ordered In0.5Al0.25Ga0.25P0.5As0.5 (#46); GGA-PBEsol; formation energy -0.29 eV atom⁻¹
ordered CaMgSi0.5Ge0.5 (#8); vdW-DF3-opt2 (remark: doubtful: it includes the strain energy of another functional's geometry); formation energy -0.55 eV atom⁻¹
CdPbBiSb (#24); GGA-PBEsol; formation energy 0.15 eV atom⁻¹
ordered PbHf0.5Ti0.5O3 (#225); r²SCAN; formation energy -2.70 eV atom⁻¹